Computed values

Rb2AgNbO4 (space group #82) was studied in DFT-r2SCAN, where its m*_DOS (electrons) equals 0.71 m_0, its NC (300 K) equals 1.5e+19 cm⁻³, its energy separation between the two lowest conduction bands equals 1.74 eV, its hole effective mass mh* equals 4.1 m_0, its density of states effective mass of holes equals 6.3 m_0 and its VB effective density of states at room temperature equals 4e+20 cm⁻³.
Within DFT-r2SCAN, RbHg3F7 (space group C2/m) is found to have a m*_DOS (electrons) of 0.44 m_0, a NC (300 K) of 7.2e+18 cm⁻³, an energy separation between the two lowest conduction bands of 3.60 eV, a hole effective mass mh* of 3.7 m_0, a density of states effective mass of holes of 8.2 m_0 and a VB effective density of states at room temperature of 5.9e+20 cm⁻³.
Within r2SCAN+rVV10, KGaSe2 (space group C2/c) is found to have a m*_DOS (electrons) of 0.25 m_0, a NC (300 K) of 3.1e+18 cm⁻³, an energy separation between the two lowest conduction bands of 0.32 eV, a hole effective mass mh* of 1.6 m_0, a density of states effective mass of holes of 3.1 m_0 and a VB effective density of states at room temperature of 1.4e+20 cm⁻³.
RbH3Te (space group Pnnm) was studied in DFT-r2SCAN, where its m*_DOS (electrons) equals 1.9 m_0, its NC (300 K) equals 6.8e+19 cm⁻³, its energy separation between the two lowest conduction bands equals 0.00 eV, its hole effective mass mh* equals 1.2 m_0, its density of states effective mass of holes equals 1.5 m_0 and its VB effective density of states at room temperature equals 4.4e+19 cm⁻³.
CuSn(BO3)2 (space group P-1) was studied in DFT-r2SCAN, where its m*_DOS (electrons) equals 18 m_0, its NC (300 K) equals 2e+21 cm⁻³, its energy of the next same-spin conduction band above the lowest conduction band equals 0.00 eV, its hole effective mass mh* equals 17 m_0, its density of states effective mass of holes equals 18 m_0 and its VB effective density of states at room temperature equals 1.9e+21 cm⁻³.
Within r2SCAN+U, FeIn2PuO8 (space group #65) is found to have a m*_DOS (electrons) of 3.3 m_0, a NC (300 K) of 1.5e+20 cm⁻³, an energy of the next same-spin conduction band above the lowest conduction band of 0.26 eV, a hole effective mass mh* of 1.7 m_0, a density of states effective mass of holes of 2.7 m_0 and a VB effective density of states at room temperature of 1.1e+20 cm⁻³.
K5CuAs2 (space group #194) was studied in r2SCAN+rVV10, where its m*_DOS (electrons) equals 0.27 m_0, its NC (300 K) equals 3.5e+18 cm⁻³, its energy separation between the two lowest conduction bands equals 0.80 eV, its hole effective mass mh* equals 3.7 m_0, its density of states effective mass of holes equals 12 m_0 and its VB effective density of states at room temperature equals 1e+21 cm⁻³.
Within r2SCAN+rVV10, FrMnSe2 (space group #15) is found to have a m*_DOS (electrons) of 3.3 m_0, a NC (300 K) of 1.5e+20 cm⁻³, an energy of the next same-spin conduction band above the lowest conduction band of 0.00 eV, a hole effective mass mh* of 1.9 m_0, a density of states effective mass of holes of 3.3 m_0 and a VB effective density of states at room temperature of 1.5e+20 cm⁻³.
Sr2CuO2Cl (space group #166) was studied in DFT-r2SCAN, where its m*_DOS (electrons) equals 1.1 m_0, its NC (300 K) equals 2.8e+19 cm⁻³, its energy separation between the two lowest conduction bands equals 1.31 eV, its hole effective mass mh* equals 19 m_0, its density of states effective mass of holes equals 27 m_0 and its VB effective density of states at room temperature equals 3.5e+21 cm⁻³.
rubidium cyanamide (space group #12) was studied in DFT-r2SCAN, where its m*_DOS (electrons) equals 0.61 m_0, its NC (300 K) equals 1.2e+19 cm⁻³, its energy separation between the two lowest conduction bands equals 1.02 eV, its hole effective mass mh* equals 3.1 m_0, its density of states effective mass of holes equals 9.2 m_0 and its VB effective density of states at room temperature equals 7e+20 cm⁻³.
TlRe3Se4Cl2 (space group #2) was studied in r2SCAN+rVV10, where its m*_DOS (electrons) equals 2.9 m_0, its NC (300 K) equals 1.3e+20 cm⁻³, its energy separation between the two lowest conduction bands equals 0.46 eV, its hole effective mass mh* equals 3.8 m_0, its density of states effective mass of holes equals 9.0 m_0 and its VB effective density of states at room temperature equals 6.7e+20 cm⁻³.
Within r2SCAN+U, HfVO4 (space group #109) is found to have a m*_DOS (electrons) of 8.6 m_0, a NC (300 K) of 6.4e+20 cm⁻³, an energy of the next same-spin conduction band above the lowest conduction band of 0.00 eV, an energy separation to the opposite-spin conduction band minimum of 0.78 eV, a hole effective mass mh* of 2.0 m_0 and a density of states effective mass of holes of 5.7 m_0.
NaLiCu2O4 (space group #8) was studied in DFT-r2SCAN, where its m*_DOS (electrons) equals 3.7 m_0, its NC (300 K) equals 1.8e+20 cm⁻³, its energy separation between the two lowest conduction bands equals 0.82 eV, its hole effective mass mh* equals 4.4 m_0, its density of states effective mass of holes equals 12 m_0 and its VB effective density of states at room temperature equals 1.1e+21 cm⁻³.
CeYPdSe3 (space group #63) was studied in DFT-r2SCAN, where its m*_DOS (electrons) equals 3.0 m_0, its NC (300 K) equals 1.3e+20 cm⁻³, its energy of the next same-spin conduction band above the lowest conduction band equals 0.08 eV, its hole effective mass mh* equals 0.69 m_0, its density of states effective mass of holes equals 0.82 m_0 and its VB effective density of states at room temperature equals 1.9e+19 cm⁻³.
CaMn2O4 (space group #11) was studied in r2SCAN+U, where its m*_DOS (electrons) equals 5.2 m_0, its NC (300 K) equals 3e+20 cm⁻³, its energy of the next same-spin conduction band above the lowest conduction band equals 0.00 eV, its hole effective mass mh* equals 4.9 m_0, its density of states effective mass of holes equals 9.5 m_0 and its VB effective density of states at room temperature equals 7.3e+20 cm⁻³.
CrNbVO6 (space group #102) was studied in r2SCAN+U, where its m*_DOS (electrons) equals 2.4 m_0, its NC (300 K) equals 9.1e+19 cm⁻³, its energy of the next same-spin conduction band above the lowest conduction band equals 0.33 eV, its energy separation to the opposite-spin conduction band minimum equals 0.84 eV, its hole effective mass mh* equals 3.4 m_0 and its density of states effective mass of holes equals 8.4 m_0.
Within r2SCAN+rVV10, SrAsS3 (space group #1) is found to have a m*_DOS (electrons) of 1.9 m_0, a NC (300 K) of 6.3e+19 cm⁻³, an energy separation between the two lowest conduction bands of 0.38 eV, a hole effective mass mh* of 3.3 m_0, a density of states effective mass of holes of 7.6 m_0 and a VB effective density of states at room temperature of 5.2e+20 cm⁻³.
Sr8AuBi5 (space group #82) was studied in r2SCAN+rVV10, where its m*_DOS (electrons) equals 8.9 m_0, its NC (300 K) equals 6.7e+20 cm⁻³, its energy separation between the two lowest conduction bands equals 0.10 eV, its hole effective mass mh* equals 1.0 m_0, its density of states effective mass of holes equals 2.5 m_0 and its VB effective density of states at room temperature equals 9.9e+19 cm⁻³.
Within r2SCAN+rVV10, NpSe4Br6 (space group #2) is found to have a m*_DOS (electrons) of 1.9 m_0, a NC (300 K) of 6.8e+19 cm⁻³, an energy of the next same-spin conduction band above the lowest conduction band of 0.61 eV, an energy separation to the opposite-spin conduction band minimum of 0.02 eV, a hole effective mass mh* of 1.6 m_0 and a density of states effective mass of holes of 1.2 m_0.
Y3RuO6 (space group R-3) was studied in DFT-r2SCAN, where its m*_DOS (electrons) equals 6.5 m_0, its NC (300 K) equals 4.1e+20 cm⁻³, its energy of the next same-spin conduction band above the lowest conduction band equals 0.00 eV, its energy separation to the opposite-spin conduction band minimum equals 1.58 eV, its hole effective mass mh* equals 19 m_0 and its density of states effective mass of holes equals 6.9 m_0.
α-TeO2 (space group P41212) was studied in DFT-r2SCAN, where its m*_DOS (electrons) equals 2.7 m_0, its NC (300 K) equals 1.1e+20 cm⁻³, its energy separation between the two lowest conduction bands equals 0.71 eV, its hole effective mass mh* equals 2.4 m_0, its density of states effective mass of holes equals 6.8 m_0 and its VB effective density of states at room temperature equals 4.5e+20 cm⁻³.
K3NpBr6 (space group P21/c) was studied in r2SCAN+rVV10, where its m*_DOS (electrons) equals 18 m_0, its NC (300 K) equals 1.9e+21 cm⁻³, its energy of the next same-spin conduction band above the lowest conduction band equals 0.00 eV, its energy separation to the opposite-spin conduction band minimum equals 0.78 eV, its density of states effective mass of holes equals 14 m_0 and its VB effective density of states at room temperature equals 1.2e+21 cm⁻³.
Within r2SCAN+rVV10, TlPbBiCl6 (space group #163) is found to have a m*_DOS (electrons) of 0.76 m_0, a NC (300 K) of 1.7e+19 cm⁻³, an energy separation between the two lowest conduction bands of 0.14 eV, a hole effective mass mh* of 0.85 m_0, a density of states effective mass of holes of 0.82 m_0 and a VB effective density of states at room temperature of 1.9e+19 cm⁻³.
BaOsTeO6 (space group #149) was studied in DFT-r2SCAN, where its m*_DOS (electrons) equals 2.7 m_0, its NC (300 K) equals 1.1e+20 cm⁻³, its energy of the next same-spin conduction band above the lowest conduction band equals 0.46 eV, its hole effective mass mh* equals 0.82 m_0, its density of states effective mass of holes equals 2.3 m_0 and its VB effective density of states at room temperature equals 8.8e+19 cm⁻³.